{"formula": "Sn2ZrPbO7", "sg": "P21/m", "xc": "MACE-MPA-0 (machine-learned potential)", "average volume per atom [Å^3/atom]": 15}
{"formula": "BeCd7S6Se2", "sg": "P3m1", "case": "-2% biaxial strain in the (11-20) plane", "xc": "hybrid DFT (HSE06)", "theoretical lowest direct band-gap energy E_dir [eV]": 1.736, "strain energy per atom [meV per atom]": 5.586, "mean in-plane stress (negative in compression) [GPa]": -1.634}
{"formula": "Pd7Hf", "sg": "Fm-3m", "case": "at 3 GPa", "xc": "DFT (r2SCAN)", "average volume per atom [Å^3/atom]": 15}
{"formula": "VW2Si6", "sg": "Immm", "case": "at 12 GPa", "xc": "rev-vdW-DF2", "electronic DOS in a window of about ±0.2 eV centered on the Fermi energy [states/eV per atom]": 0.287}
{"formula": "Hf2TiS5Se", "sg": "Cm", "xc": "r2SCAN+D3(BJ)", "average volume per atom [Å^3/atom]": 22}
{"formula": "Mn2CuSe4", "sg": "C2/m", "xc": "DFT (r2SCAN)", "E_form [eV per atom]": -0.6}
{"formula": "In4AuPd5", "sg": "P4/mmm", "xc": "MACE-MPA-0 (machine-learned potential)", "C44 [GPa]": 45.71, "Hill-averaged Poisson ratio": 0.418}
{"formula": "ordered Hf0.5Zr0.5SeTe", "sg": "P-3m1", "case": "-0.5% biaxial strain in the (0001) plane", "xc": "r2SCAN+D3(BJ)", "average volume per atom [Å^3/atom]": 28}
{"formula": "Co4TaTi3", "sg": "R-3m", "xc": "PET-OMat-S (machine-learned potential)", "average volume per atom [Å^3/atom]": 13}
{"formula": "MnNaAsO4", "sg": "I-4", "xc": "HSEsol", "average electron effective mass [m0]": 0.44}
{"formula": "ordered Hf0.25Ti0.75Ge", "sg": "Pmmm", "case": "on the lattice of HfTi3Si4", "xc": "DFT (r2SCAN)", "electronic DOS in a window of about ±0.2 eV centered on the Fermi energy [states/eV per atom]": 0.439}
{"formula": "Hf4N3", "sg": "C2/m", "xc": "SG4", "electronic DOS in a window of about ±0.2 eV centered on the Fermi energy [states/eV per atom]": 0.332}
{"formula": "Al5PAs4", "sg": "R-3m", "xc": "vdW-DF-cx", "electronic DOS in a window of about ±0.2 eV centered on the Fermi energy [states/eV per atom]": 0.347}
{"formula": "CoMn2S2O4", "sg": "Cm", "case": "+1.6% uniaxial strain along [010]", "xc": "r2SCAN+rVV10", "average volume per atom [Å^3/atom]": 13}
{"formula": "Au3Li2Er", "sg": "P4/mmm", "case": "on the lattice of LaLi2Au3", "xc": "PBEsol+SOC", "magnetic moment [μB/atom]": 0.4}
{"formula": "Cu5NiRh2", "sg": "C2/m", "xc": "DFT (PBEsol)", "magnetic moment [μB/atom]": 0.1}
{"formula": "PtW3", "sg": "Pm-3n", "case": "+2% biaxial strain in the (001) plane, other dimensions held", "xc": "hybrid DFT (HSE06)", "electronic DOS in a window of about ±0.2 eV centered on the Fermi energy [states/eV per atom]": 0.707}
{"formula": "LuN2", "sg": "Fm-3m", "case": "on the lattice of NpN2", "xc": "DFT (PBEsol)", "average nearest-neighbor distance [angstrom]": 2.237, "average distance from the Lu site to its 8 nearest neighbors [angstrom]": 2.237}
{"formula": "In2AlGa3Se6", "sg": "P1", "case": "P1 order", "xc": "rev-vdW-DF2", "energy relative to the ordered Cm structure [meV per atom]": 0.435}
{"formula": "ZnGaInO4", "sg": "R3m", "xc": "GAM", "theoretical band gap [eV]": 1.4, "measured": "ZnGaInO4 (R-3m): band gap 3.5 eV (single crystal)"}
{"formula": "Ge3Si6C5", "sg": "R3m", "case": "at 1 GPa", "xc": "rev-vdW-DF2", "electronic DOS in a window of about ±0.4 eV centered on the Fermi energy [states/eV per atom]": 0.298}
{"formula": "NiLa2Se4", "sg": "Fmmm", "xc": "DFT (LDA)", "magnetic moment [μB/atom]": 0.0}
{"formula": "Ni2CuPt2Fe2", "sg": "C2/m", "xc": "TM", "magnetic moment [μB/atom]": 1.1}
{"formula": "Zr4CaN5", "sg": "I4/m", "xc": "r2SCAN+rVV10", "electronic DOS in a window of about ±0.2 eV centered on the Fermi energy [states/eV per atom]": 0.250}